Simulation summary

DD-RSH-CAM predicts that a Pt-on-Ge substitution in α-quartz GeO₂ (remark: the carriers may be the host's own; a charge may not be stable; a further charge may be stable) has a highest stable charge state of 4 e.
DFT-HSE06 gives a Cl-on-Te substitution in CdTe (minimum-energy configuration at every charge state) (remark: not checked against measurements) a diagonal component of the isotropic elastic dipole tensor, P_11 = P_22 = P_33 (charge state +1, E_F at VBM, positive for lattice expansion) of 0.1 eV.
DFT-HSE06 gives a Rh interstitial in β-N₄Si₃ (charge +1, spin 1, about S6 symmetry, nucleus: Rh with 6 N at 2.46 Å and 6 Si at 2.81 Å, part of the defect and with the most spin) (remark: transition-metal guests' couplings missed their lab check; the orbital term is left out, and may be large) a principal component of the ¹⁰³Rh A tensor smallest in absolute value of 65.8 MHz, a principal component of the ¹⁰³Rh A tensor intermediate in absolute value of 65.8 MHz, a largest-magnitude principal value of the ¹⁰³Rh hyperfine tensor of 90.3 MHz and an A_iso core-polarization term for ¹⁰³Rh of 15.6 MHz.
rev-vdW-DF2 predicts that Al(CH3)3Cl adsorbed on Al/Ru-terminated RuAl(110) (remark: this method missed its lab check; some starts fell apart, so it may be short-lived) has an E_f (vs. Al(s), CH₄(g), HCl(g), H₂(g)) of -0.34 eV.
r2SCAN with a full core hole predicts that an O atom (neighbours Ga at 1.85 Å (which has 4 O), Zn at 1.99 Å (3 O), Zn at 2.07 Å (3 O), Zn at 2.10 Å (4 O); 2.45 Å from the defect) at an O vacancy (charge 0; the missing O was bonded to 1 Ga and 3 Zn; nearest metals Ga at 1.4 Å, Zn at 1.7 Å, Zn at 1.7 Å, Zn at 2.3 Å and Zn at 3.3 Å) in amorphous In-Ga-Zn-O (In:Ga:Zn = 1:1:2) (spectrum broadened by 1 eV, photon energies calibrated using the experimental ZnO peak) (remark: such values missed their lab check; a learned potential made the glass) has an oxygen K-edge XAS onset (0.25 Mb cross-section threshold) of 532.07 eV, a centroid energy of the O K-edge absorption spectrum between 528 and 548 eV of 538.67 eV and an O K-edge XAS peak position (only peak) of 534.8 eV.
r2SCAN+rVV10 predicts that HBr(ads) on clean Ru(101̄0) (molecular adsorbate, areal density 1.09 nm⁻²) (remark: at best metastable, as a reacted form is lower in r2SCAN+rVV10) has a d_min(Br_ads-Ru_surf) of 2.68 Å and a largest Δr(Br–H) upon adsorption of 0.034 Å.
HISS predicts that an O vacancy with 2 H added, near the interface between amorphous HfO₂ and the amorphous SiO₂ beneath it (model 2) (1.0 Å from interface 1 on the amorphous HfO₂ side) (remark: one site in one model; a metastable level in HSE06; the passivant doesn't stay bonded at the defect; a nearby site is lower; a lower state of another sort isn't counted; the same calculation in HSE06 missed its lab check) has a (+4/+3) charge transition level above the a-HfO₂ VBM of 4.67 eV.
rev-vdW-DF2 gives the reaction TaCp(CO)2* → TaCp(CO)* + CO* on N-terminated ε-TaN(10-11) (remark: this method puts whole depositions too far uphill; a pose with a barely broken bond is lower) an energy of reaction with all species adsorbed separately of -0.47 eV.
r2SCAN ΔSCF on r2SCAN+rVV10 geometries gives a C atom (in C9H24HfN3; bonded to 3 H and N; one of 3 alike) of the adsorbed product of the step O-H* + Hf(NEtMe)4 → O-Hf(NEtMe)3* + HNEtMe on (2×1)-reconstructed Ge(100) surface with one Ge–OH and one Ge–H per dimer, all Ge–OH on the same side of the row (adsorbed at a surface density of 0.78 × 10¹⁴ per cm²) (remark: not checked against measurements; the product may have lower forms) a core-level shift of C 1s, referenced to C bonded to 3 H and N in isolated Hf(NEtMe)4, mean of 4 such atoms of -0.33 eV, a ΔBE_initial(C 1s) vs. C bonded to 3 H and N in gas-phase Hf(NEtMe)4, 4-atom mean of 0.47 eV and a ΔBE_final(C 1s) vs. gas-phase TEMAHf, C with 3 H and N neighbours, mean over 4 such atoms of -0.80 eV.
ωB97X-D3(BJ) gives the gas-phase insertion MoI4 + SiH2 → Mo(SiH2I)I3 (remark: the bond is only partly broken in the product) a Hirshfeld atomic charge q(Mo) in the product of 0.26 e and a Hirshfeld atomic charge q(Si) in the product of 0.17 e.
LAK on r2SCAN geometries predicts that an O atom (bonded to 1 In, 1 Ga and 2 Zn at 1.87 to 2.15 Å) in amorphous In-Ga-Zn-O (In:Ga:Zn = 5:1:6) (defect-free quenched configuration #5) (remark: such values missed their lab check; a learned potential made the glass) has an electric quadrupole coupling constant C_Q of the O-17 nucleus of 1.58 MHz.
TASK predicts that Al₂O₃/Al₀.₂₅Ga₀.₇₅N(0001) interface with a nearby aluminum vacancy (Al₀.₂₅Ga₀.₇₅N side of interface 1, the Ga-face (0001) of Al₀.₂₅Ga₀.₇₅N facing Al₂O₃, 0.8 Å in, 3 N and 1 O neighbours) (remark: one site in one model; the same calculation in HSE06 missed its lab check) has an effective correlation energy U for defect charge q = -2 of 0.58 eV.
LDA on PBEsol geometries predicts that randomly distributed I_W substitutional defects in W [Im3̄m, no. 229] (c = 6.0/100 per lattice site) has a N(E_F) of 0.49 states/(eV atom).
PBEsol ΔSCF on r2SCAN+rVV10 geometries gives an O atom (bonded to H and C, and to La of the surface; donating an H bond to O) of intact adsorbed HCOOH on (0001)-oriented hexagonal La₂O₃ with a hydroxylated surface carrying 10.0 OH sites per nm² (adsorbed at a surface density of 0.83 × 10¹⁴ per cm²) (remark: its lab check passed, but had no case like this; one of several forms of this termination; the surface is metastable, as it has a lower form; the substrate's O line converged slowly; at best metastable, as a reacted form is lower; a bond of the surface opens; a little less sure, as it converged slowly) an O 1s binding energy shift relative to the substrate peak of 3.63 eV.
DFT-r2SCAN predicts that an O atom (bonded to 1 In and 2 Ga; 2.58 Å from the defect) at an O vacancy holding one H (charge +1; as H on metal; the missing O was bonded to 2 In and 2 Ga; nearest metals In at 1.9 Å, Ga at 2.0 Å, In at 2.1 Å, Ga at 2.9 Å and Ga at 3.6 Å) in amorphous InGaO_x (In/Ga = 2/1) (remark: such values missed their lab check; a learned potential made the glass; includes a lasting rearrangement of the glass) has an electric quadrupole coupling constant C_Q of the O-17 nucleus of 5.38 MHz and an EFG tensor asymmetry of 0.31.
DD-PBE0 on HSE06 geometries gives Mn on Al's site in wurtzite AlN [P63mc] (charge -1, spin 5/2, about C3v symmetry, nucleus: N with 3 Al at 1.84 to 1.85 Å and 1 Mn at 2.08 Å, 2.08 Å from the atom with the most spin) an isotropic ¹⁴N hfcc of 1.09 MHz, a ¹⁴N dipolar HFCC A_dip (A∥ = A_iso + 2A_dip) of 0.24 MHz, a ¹⁴N quadrupole coupling constant e²qQ/h of -0.07 MHz and a Voronoi atomic spin population ρ of 0.070 electrons.